First-principles data

[PBEsol ΔSCF on r2SCAN+rVV10 geometries] α-cristobalite SiO2(101) surface with 2.4 OSi(CH3)3 and 2.4 OH groups per nm², Cl atom (bonded to Al; one of 2 alike) of intact adsorbed AlMeCl2, coverage 0.61 × 10¹⁴ cm⁻² (remark: its lab check passed, but had no case like this; one of several forms of this termination): Cl 2p3/2 binding energy (referenced to the vacuum level of the adsorbate-free surface, calibrated to one measured line) = 203.61 eV
[r2SCAN ΔSCF on r2SCAN+rVV10 geometries] β-Si3N4(10-10) surface with 4.5 NH2 and 4.5 NH groups per nm², Cl atom (bonded to B; accepting 2 H bonds from N; one of 3 alike) of intact adsorbed BCl3, coverage 0.76 × 10¹⁴ cm⁻² (remark: its lab check passed, but had no case like this): Cl 2p3/2 binding energy (referenced to the vacuum level of the adsorbate-free surface, calibrated to one measured line) = 203.62 eV
[RPBE ΔSCF on r2SCAN+rVV10 geometries] bare C54-TiSi2(001), Cl atom (bonded to Ti of the surface; one of 2 alike) of reacted SnCl4 (split into Cl2Sn (on Si and Ti) and 2 × Cl (on Ti)), coverage 0.64 per nm² (remark: its lab check passed, but had no case like this; the thin slab distorts; the surface is metastable, as it has a lower form; other products may be lower): Cl 2p3/2 BE (vs. EF, one-point calibration to experiment) = 198.00 eV
[PBEsol ΔSCF on r2SCAN+rVV10 geometries] clean (110) surface of tantalum, Cl atom (in Cl2Ti; bonded to Ti, and to 2 Ta of the surface; one of 2 alike) of the adsorbed product of the step TiCl3* → TiCl2* + Cl* (earlier: TiCl4 dissociates at its bond to Cl), coverage 0.81 × 10¹⁴ cm⁻² (remark: its lab check passed, but had no case like this; may be in another magnetic state; the product may have lower forms): Cl 2p3/2 BE (vs. EF, one-point calibration to experiment) = 199.71 eV
[HSE06 ΔSCF on r2SCAN+rVV10 geometries] pristine GaN (10-10) facet, Cl atom (in Cl3Si; bonded to Si, and to Ga of the surface) of reacted SiCl4 (split into Cl3Si (on Ga and N) and Cl (on Ga)), coverage 1.01 × 10¹⁴ cm⁻² (remark: its lab check passed, but had no case like this; other products may be lower): Cl 2p3/2 binding energy (referenced to the vacuum level of the adsorbate-free surface, calibrated to one measured line) = 205.40 eV
[PBEsol ΔSCF on r2SCAN+rVV10 geometries] adsorbate-free β-Ga2O3(010), Cl atom (bonded to 2 Ga of the surface) of reacted BCl3 (split into BCl2 (on Ga and O) and Cl (on Ga)), coverage 0.73 × 10¹⁴ cm⁻² (remark: its lab check passed, but had no case like this; the surface is metastable, as it has a lower form; other products may be lower): Cl 2p3/2 binding energy (referenced to the vacuum level of the adsorbate-free surface, calibrated to one measured line) = 205.19 eV
[RPBE ΔSCF on r2SCAN+rVV10 geometries] NH-terminated TiN(111) (1 ML of NH on the sites of the next N layer), Cl atom (in ClF, which has no bond to the surface; bonded to F; accepting 2 H bonds from N) of reacted ClF3 (split into ClF2 (on Ti) and F (on Ti)), coverage 1.08 × 10¹⁴ cm⁻² (remark: its lab check passed, but had no case like this; an idealized termination; other products may be lower; a charge-transfer final state, so the main line may lie higher): Cl 2p3/2 BE (vs. EF, one-point calibration to experiment) = 198.92 eV
[r2SCAN ΔSCF on r2SCAN+rVV10 geometries] bare NiSi(010), in the setting Pnma, whose b is the shortest axis, Cl atom (bonded to Ga, and to Ni of the surface) of intact adsorbed GaCl3, coverage 0.89 per nm² (remark: its lab check passed, but had no case like this; the thin slab distorts; the surface is metastable, as it has a lower form; partly dissociated, with a bond stretched by over 18%; at best metastable, as a reacted form is lower): Cl 2p3/2 BE (vs. EF, one-point calibration to experiment) = 198.56 eV